Calculated properties

At the DFT (r2SCAN) level, GdInRh2 (space group P4/mmm, no. 123) shows a wavelength (dip in reflectance) of 390 nm and a reflectance (dip in reflectance) of 38 %.